Simulation summary

We ran rev-vdW-DF2 on the band of the W-O stretch of O bonded to Mo and W (mixed with the Mo-O stretch of O bonded to Mo and W; one mode per cell) at the reacting site after the step MoO2Cl2 → MoO2Cl* + Cl* on bare W(110) (1.1 nm² cell) (remark: not checked against measurements; the product may have lower forms) and found that its infrared intensity I⊥ (per cell, field perpendicular to the surface plane) is 9.6 km/mol.

We ran r2SCAN ΔSCF on r2SCAN+rVV10 geometries on a Cl atom (in BCl; bonded to B) of the adsorbed product of the step O-H* + O-BCl2* → (O)2BCl* + HCl (earlier: BCl3 binds at O-H and loses Cl as HCl) on a-InGaZnO₄ (6.9 OH/nm²) (coverage 0.86 per nm²) (remark: its lab check passed, but had no case like this; one small patch, and a learned potential made the glass; the surface is metastable, as it has a lower form; the product may have lower forms) and found that its Cl 2p3/2 binding energy (referenced to the vacuum level of the adsorbate-free surface, calibrated to one measured line) is 204.03 eV.

When gaseous SiCl3(acac) (name: (acetylacetonato)trichlorosilane) is calculated with G0W0@ωB97X-D3(BJ)//ωB97X-D3(BJ) (remark: not checked against measurements), the EB of occupied level 27 (numbered from the HOMO, degenerate levels grouped) is 26.2 eV, the EB of occupied level 28 (numbered from the HOMO, degenerate levels grouped) is 32.8 eV and the EB of occupied level 29 (numbered from the HOMO, degenerate levels grouped) is 33.6 eV.

We ran transition-state theory on RPBE//r2SCAN+rVV10 on the reaction NH2(g) + H* → NH3(g) (abstraction by a radical) at a surface C atom on (111) diamond surface with H coverage (0.88 nm² cell) (remark: r2SCAN+rVV10 missed its lab check on barriers) and found that its log10 r (r in s⁻¹ per free site), from the gas phase at 1 Torr and 700 °C is 2.9, its log10 r (r in s⁻¹ per free site), from the gas phase at 1 Torr and 900 °C is 3.2 and its log10 r (r in s⁻¹ per free site), from the gas phase at 1 Torr and 1100 °C is 3.4.

We ran PBEsol on a cluster of 4 Al atoms on α-cristobalite SiO₂(101) terminated by 2.4 OSi(CH3)3 and 2.4 OH groups per square nanometer (lowest form found, unreacted with the surface) (remark: the same calculation in r2SCAN+rVV10 missed its lab check; may include a change of the surface itself; an atom lies within the surface; includes the cost of raising sunken adatoms to the surface; rests on an intact structure that is metastable against reacting with the surface) and found that its energy released per atom when isolated adatoms aggregate into the cluster (positive if exothermic) is 1.14 eV and its single-atom removal energy, referenced to an isolated adatom on the surface is 2.00 eV.

We ran HSE06 on N on O's site next to Zr on Hf's site in monoclinic HfO2 [P21/c] (charge +2, spin 1/2, on the O site with 3 Hf at a mean 2.08 Å, about C1 symmetry, nucleus: O with 3 Hf at 2.05 to 2.11 Å, 2.69 Å from the atom with the most spin) and found that its ¹⁷O Fermi contact term is -9.07 MHz, its A_dip(¹⁷O) (A∥ = A_iso + 2A_dip) is -4.95 MHz, its oxygen-17 quadrupole coupling constant (QCC) is -0.94 MHz, its asymmetry of the EFG tensor is 0.40, its spin-up minus spin-down electron count in the atom's Voronoi cell is 0.028 electrons and its PAW-sphere s spin population of the atom is 0.001 electrons.

When the removal of one surface atom as SiF(g) on OH-terminated Si(111) (one OH per top Si) with 2.6 OH per nm² replaced by F (1.15 nm² cell) is calculated with r2SCAN+rVV10 (remark: not checked against measurements; an upper bound), the energy cost of removal at the easiest site found, with any ligands abstracted from the surface is 6.16 eV.

We ran r2SCAN on rhodium (Rh) [Fm3̄m, cubic] (in compression along [110], other stresses relaxed) (remark: past the first instability in r2SCAN) and found that its lowest elastic wave modulus when strained 12% in compression is 36.9 GPa and its lowest elastic wave modulus when strained 17.3% in compression is -95.9 GPa.

When the reaction O-H* + O-AlMe(OiPr)* → (O)2Al(OiPr)* + CH4 (later ligand exchange; following O-H* + AlMe2(OiPr) → O-AlMe(OiPr)* + CH4; the grafted Al is bonded to one O and one OH of the surface) on hydroxylated hexagonal La2O3(0001), with 10.0 OH per nm² (1.20 nm² cell) is calculated with transition-state theory on HSE06-D3(BJ)//r2SCAN+rVV10 (remark: r2SCAN+rVV10 missed its lab check on barriers; may be largely strain), the base-10 logarithm of the barrier-crossing rate constant in s⁻¹ at 100 °C is -6.0, the base-10 logarithm of the barrier-crossing rate constant in s⁻¹ at 200 °C is -2.0, the base-10 logarithm of the barrier-crossing rate constant in s⁻¹ at 300 °C is 0.6 and the base-10 logarithm of the barrier-crossing rate constant in s⁻¹ at 400 °C is 2.4.

When the gas-phase oxidative addition Rh(Me-amd)(CO) + PH3 → RhH(Me-amd)(PH2)(CO) (Me-amd: N,N'-dimethylacetamidinate) is calculated with ωB97X-D3(BJ) (remark: the bond is only partly broken in the product), the Rh Hirshfeld charge (product) is 0.23 e.

We ran ωB97M-V//ωB97X-D3(BJ) on the gas-phase reaction between SiH₂Cl₂ and GeH₃ yielding SiH₂Cl and GeH₃Cl by abstraction and found that its Eckart tunneling correction factor for the highest transition state at 100 °C is 1, its Eckart tunneling correction factor for the highest transition state at 200 °C is 1, its Eckart tunneling correction factor for the highest transition state at 300 °C is 1 and its Eckart tunneling correction factor for the highest transition state at 400 °C is 1.

We ran rev-vdW-DF2 on CH₃CHC* → CH₂CHC* + H* on the Sc/Si-terminated ScSi(010) surface (lattice constants c < a < b) and found that its transition-state C–H bond length for the bond being broken is 1.79 Å, its magnitude of the imaginary frequency at the transition state in the rigid-slab approximation is 829 cm⁻¹, its net adsorbate charge at the transition state from Bader analysis is -2.23 e and its zero-point energy correction to the forward activation energy is -0.15 eV.